Calculated properties

r2SCAN meta-GGA gives the point defect Nb_Sc in Ga2Sc2La in I4/mmm, No. 139 (on 1 of 10 sublattice sites) a substitution energy of 0.9 eV.
r2SCAN meta-GGA gives Si substituting for Sn in Ca2SnO4 in Pbam (1 in 4) a substitution energy of -1.8 eV.
DFT-LDA predicts that Si substituting for Ge (site 1 of 2) in CuGe2As3 in Cc (1 in 12) (remark: doubtful: it includes the strain energy of another functional's geometry) has a substitution energy of -0.1 eV.
optPBE-vdW predicts that Al substituting for Pt in VPt3 in Pm-3m (1 in 24) (remark: doubtful: it includes the strain energy of another functional's geometry) has a substitution energy of -1.1 eV.
SG4 predicts that Mg substituting for Ag in ScAgZn2 in F-43m (1 in 8) (remark: doubtful: it includes the strain energy of another functional's geometry) has a substitution energy of 0.4 eV.
r²SCAN+rVV10 gives the point defect Pt_Cu in Cu4YMg in F-43m, No. 216 (on 1 of 16 sublattice sites) a substitution energy of -1.5 eV.
DFT (PBEsol) predicts that the point defect Zn_Ga in GaInS3 in P61, No. 169 (on 1 of 6 sublattice sites) has a substitution energy of 1.5 eV.
r²SCAN+rVV10 gives the point defect Sn_Ni in NiTi3S6 in P-31c, No. 163 (on 1 of 4 sublattice sites) a substitution energy of 0.4 eV.
r2SCAN meta-GGA gives the point defect As_Ge in Rh3BaGe2 in P6/mmm, No. 191 (on 1 of 12 sublattice sites) a substitution energy of -0.2 eV.
DFT (PBEsol) predicts that the point defect Si_As (next to 6 Ti) in NbTiCAs in P-6m2, No. 187 (on 1 of 8 sublattice sites) has a substitution energy of 1.0 eV.
PET-MAD-S 1.6 (machine-learned potential) gives the point defect Bi_Pb (4-fold site) in Pb7F12Br2 in P-6, No. 174 (on 1 of 14 sublattice sites) (remark: doubtful: the cell's symmetry or starting geometry may have kept it from a lower structure) a substitution energy of 1.6 eV.
DFT (PBEsol) gives the point defect Mg_Cu in CdCuLaAs2 in P3m1, No. 156 (on 1 of 6 sublattice sites) a substitution energy of -0.7 eV.